First-principles data

At the HSE06 (partly with r²SCAN force constants) + T-matrix and Boltzmann transport level, a Ta atom occupying a C lattice site in 4H-silicon carbide (4H structure, tantalum relaxes away from the quasi-cubic carbon site, net charge +1, 1 × 10^20 defects/cm^3, ignoring scattering by free carriers, mean over all directions) (remark: the same calculation in r2SCAN missed its lab check on dopants that give free carriers; the defect's scattering is probably a little low; from a small supercell, whose images affect the defect strongly) shows a reduction in lattice thermal conductivity at 300 K of 78 % and a 1/κ_defective − 1/κ_pristine at 300 K of 7.5 m K/kW.
At the HSE06 (partly with r²SCAN force constants) + T-matrix and Boltzmann transport level, the F interstitial in sapphire (alumina) (charge state -1, free-carrier scattering neglected, defect concentration 1 × 10²⁰ cm⁻³, directionally averaged) (remark: the same calculation in r2SCAN missed its lab check on dopants that give free carriers; the defect's scattering is probably a little low) shows a reduction in lattice thermal conductivity at 300 K of 16 % and a 1/κ_defective − 1/κ_pristine at 300 K of 5.1 m K/kW.
According to r²SCAN + T-matrix and Boltzmann transport, a Na atom occupying an Al lattice site in zinc-blende aluminum phosphide (space group F-43m) (net charge -2 per defect, number density 1 x 10^20/cm^3, scattering by free charge carriers excluded) (remark: this method missed its lab check on dopants that give free carriers; the defect's scattering is probably a little low) has a reduction in lattice thermal conductivity at 300 K of 56 % and a 1/κ_defective − 1/κ_pristine at 300 K of 12 m K/kW.
According to r²SCAN + T-matrix and Boltzmann transport, a F atom occupying an O lattice site in corundum-type gallium oxide (charge state +1, free-carrier scattering neglected, defect concentration 1 × 10²⁰ cm⁻³, directionally averaged) (remark: this method missed its lab check on dopants that give free carriers; the defect's scattering is probably a little low) has a reduction in lattice thermal conductivity at 300 K of 3.1 % and a 1/κ_defective − 1/κ_pristine at 300 K of 2.0 m K/kW.